DFT (PBEsol) gives the band of the Al-N stretch of N bonded to Al and two C (mixed with the motion of the slab's own bonds; one mode per cell) at the reacting site after the step SiMe3(NMe2) → SiMe3* + NMe2* on (0001)-oriented α-Al2O3 with a bare surface (1.4 nm² cell) (remark: such values missed their lab check in r2SCAN+rVV10; the product may have lower forms) a harmonic wavenumber of 647 cm-1.
rev-vdW-DF2 gives the band of the O-H stretch of hydrogen-bonded OH bonded to Hf and Si (one mode per cell) at the reacting site before the step O-HfCl3* + N2H4 → O-HfCl2(NHNH2)* + HCl (earlier: HfCl4 binds at O-H and loses Cl as HCl) on α-cristobalite SiO2(101) with 4.9 single silanols per nm² (1.6 nm² cell) (remark: such values missed their lab check in r2SCAN+rVV10) a harmonic wavenumber of 3392 cm-1.
HSE06 at r²SCAN's lattice predicts that a pair made of a germanium atom occupying a silicon lattice site and a carbon-on-silicon antisite defect in 4H-carborundum [P63mc] (4H polytype, charge 0, Cs symmetry, local vibrational mode: the 2nd highest of 4, mainly a stretch of C-C, in a phonon gap) (remark: its lab check passed, but had no case like this) has a harmonic wavenumber of 717 cm-1.
DFT (r2SCAN) predicts that a pair made of nitrogen at an interstitial site and a niobium atom occupying a hafnium lattice site in monoclinic hafnium dioxide [P21/c] (charge 0, at a 3-fold site of O, C1 symmetry, local vibrational mode: the only one, mainly a stretch of O-N) (remark: its lab check passed, but had no case like this; the structure may be metastable in r2SCAN) has a harmonic wavenumber of 938 cm-1, a harmonic wavenumber (¹⁵N in place of ¹⁴N at the defect's N) of 921 cm-1 and a harmonic wavenumber (¹⁸O in place of ¹⁶O at an O 1.47 Å from the defect's N) of 918 cm-1.
DFT (PBEsol) gives the band of the wag of NH2 bonded to Si (mixed with the Si-N stretch of NH2 bonded to Si; 2 modes per cell) at the reacting site after the step N-H* + HfCl4 → N-HfCl3* + HCl on 2×1-reconstructed (100) face of silicon with each row consisting of identically oriented NH2–Si–Si–H dimers (1.2 nm² cell) (remark: the product may have lower forms) a harmonic wavenumber (intensity-weighted mean) of 495 cm-1.
PBEsol at r²SCAN's lattice predicts that Ta on Hf's site next to interstitial H in HfZrO4 [Pc] (polar orthorhombic phase, Hf and Zr in alternate (001) planes, charge 0, C1 symmetry, local vibrational mode: the 2nd highest of 3) has a harmonic wavenumber of 1235 cm-1.
DFT (r2SCAN) gives a pair made of a silicon atom occupying an indium lattice site and a nitrogen atom occupying an oxygen lattice site in bixbyite indium sesquioxide (charge 0, C1 symmetry, local vibrational mode: the 7th highest of 7 found about its light atoms, mostly of atoms other than the defect's N and Si, in a phonon gap) (remark: its lab check passed, but had no case like this; the structure may be metastable in r2SCAN; may lie within the host's longitudinal optical band) a harmonic wavenumber of 266 cm-1.
DFT (PBEsol) predicts that the band of the wag of NH2 bonded to two Si (one mode per cell) at the reacting site after the step N-MoCl4* + NH3 → N-MoCl3(NH2)* + HCl (earlier: MoCl5 binds at N-H and loses Cl as HCl; one surface proton had also moved) on (0001) surface of β-Si3N4 bearing 6.0 NH2 and 6.0 NH per square nanometer (1.5 nm² cell) (remark: such values missed their lab check in r2SCAN+rVV10; the product may have lower forms) has a harmonic wavenumber of 1250 cm-1.
DFT (r2SCAN) gives a pair made of hydrogen at an interstitial site and a nitrogen atom occupying an oxygen lattice site in beta-gallia [C2/m] (charge 0, at a 3-fold site of O, Cs symmetry, local vibrational mode: the 2nd highest of 3, a bend or wag of H across its bond to N) a harmonic wavenumber of 1223 cm-1, a harmonic wavenumber (D in place of the defect's H) of 904 cm-1 and a harmonic wavenumber (¹⁵N in place of ¹⁴N at the defect's N) of 1222 cm-1.
ωB97X-D3(BJ) predicts that gaseous BeF2⁺ (doublet, cation of: beryllium difluoride) has a harmonic wavenumber (mode 1 of 3 in ascending order) of 237 cm-1, a harmonic wavenumber (mode 2 of 3 in ascending order) of 801 cm-1 and a harmonic wavenumber (mode 3 of 3 in ascending order) of 1040 cm-1.
r²SCAN+rVV10 gives a gain peak (mostly the symmetric C-H stretch of CH3 bonded to Si) in the infrared difference spectrum (after less before, reacting groups only, field normal to the surface, 20 cm-1 line width) of the step SiH3CH3(g) → SiH2CH3* + H* (at two bonded surface atoms (bare Ge and bare Ge)) on otherwise H-covered Ge(110) (1.4 nm² cell) (remark: the product may have lower forms) a harmonic wavenumber of 3017 cm-1.
r²SCAN+rVV10 predicts that the band of the umbrella of CH3 bonded to Si (mixed with the bend of CH bonded to three C; 2 modes per cell) at the reacting site after the step C-H* + SiMe3(NMe2) → C-SiMe3* + HNMe2 on diamond(111) with 1 ML of H (one on each surface C atom) (0.9 nm² cell) (remark: the product may have lower forms) has a harmonic wavenumber (intensity-weighted mean) of 1269 cm-1 and a harmonic wavenumber with D in place of H of 995 cm-1.
rev-vdW-DF2 predicts that the band of the symmetric Mo-O stretch of O bonded to Mo (one mode per cell) at the reacting site after the step Si-H* + MoO2Cl2 → Si-MoO2Cl* + HCl on Si0.5Ge0.5(100)-(2×1), with one H on each dimer atom (1.2 nm² cell) (remark: one random arrangement of the alloy; the product may have lower forms) has a harmonic wavenumber of 974 cm-1.
DFT (PBEsol) predicts that the band of the C-H stretch of CH bonded to two C and Cu (one mode per cell) at the reacting site after the step aniline → NHPh* + H* (aniline dissociates at a bond to H) on bare Cu(111) surface (0.9 nm² cell) (remark: such values missed their lab check in r2SCAN+rVV10; the product may have lower forms) has a harmonic wavenumber of 2994 cm-1.
DFT (r2SCAN) gives a pair made of a zirconium atom occupying an yttrium lattice site and an aluminum atom occupying an yttrium lattice site in C-type yttrium(III) oxide (charge -1, C1 symmetry, further mode above the host's phonon bands: the only one, largest on an O with 1 Zr, 2 Y and 1 O as neighbours) (remark: the structure may be metastable in r2SCAN) a harmonic wavenumber of 672 cm-1.
RPBE at r²SCAN's lattice predicts that fluorine at an interstitial site in indium gallium zinc oxide [P2/m] (Ga and Zn ordered in rows, charge -1, Cs symmetry, local vibrational mode: the highest of 3, mostly of atoms other than the defect's F) (remark: its lab check passed, but had no case like this) has a harmonic wavenumber of 723 cm-1.
RPBE at r²SCAN's lattice gives a pair made of hydrogen at an interstitial site and a phosphorus atom occupying a silicon lattice site in hafnon (hafnium(IV) silicate) (charge 0, Cs symmetry, local vibrational mode: the 3rd highest of 6, a bend or wag of H across its bond to P) (remark: may lie within the host's longitudinal optical band) a harmonic wavenumber of 1083 cm-1.